compound & space group & functional & result \\
\hline
AgBS2 & C2/c & HSE & calculated band gap 2.4 eV \\
PdPt7Ge2Bi2 & I4/mmm & r²SCAN & EFG tensor eigenvalue V$_{zz}$ for Ge -10.9 ×10²¹ V/m²; EFG asymmetry (Ge) 0.00; magnitude of the Ge quadrupole coupling constant 51.6 MHz; highest nuclear quadrupole resonance frequency of germanium 8.60 MHz; EFG tensor eigenvalue V$_{zz}$ for Bi -6.37 ×10²¹ V/m²; EFG asymmetry (Bi) 0.00 \\
CaLa$_3$S$_4$ & Pm-3m, No. 221 & r2SCAN+rVV10 & nearest-neighbour bond length d(Ca–S) 2.92 Å; nearest-neighbour bond length d(La–S) 2.92 Å \\
Ca$_3$MgIn$_{12}$ & P4/mmm, No. 123 & r²SCAN & bare plasma frequency ω$_{pl}$ 6.40 eV; rms Fermi velocity ⟨v_F²⟩^(1/2) 10.3 ×10⁵ m/s; ρλ 12.9 ×10⁻¹⁶ Ω m²; ħω_p,min 5.34 eV; largest principal plasma frequency 6.87 eV; best-axis ρλ 11.4 ×10⁻¹⁶ Ω m² \\
CaYbC$_2$Br & P-1, No. 2 & HSE & calculated band gap 0.0 eV \\
Pb$_4$SnTeS$_4$ & R3m, No. 160 & r2SCAN+rVV10 & per-atom electron population of the occupied Pb(6s) states 1.9; lead 6s band centre (filled states only, valence band top at zero) -7.70 eV; per-atom electron population of the occupied Pb(6p) states 1.6; per-atom electron population of the occupied Sn(5s) states 1.9; tin 5s band centre (filled states only, valence band top at zero) -5.81 eV; per-atom electron population of the occupied Sn(5p) states 1.8 \\
C$_{30}$H$_{22}$Cl$_4$CuN$_8$O$_4$ & P-1, No. 2 & r2SCAN+rVV10 & stiffness matrix element C$_{45}$ -4.8 GPa; stiffness matrix element C$_{46}$ 1.5 GPa; stiffness matrix element C$_{56}$ -2.5 GPa \\
Ca$_2$Ni$_3$Ge & P6$_3$/mmc, No. 194 & r²SCAN & imaginary part of the interband dielectric function at 0.5 eV 57; imaginary part of the interband dielectric function at 0.75 eV 49; imaginary part of the interband dielectric function at 1 eV 37; imaginary part of the interband dielectric function at 1.25 eV 24; imaginary part of the interband dielectric function at 1.5 eV 22; imaginary part of the interband dielectric function at 2 eV 13 \\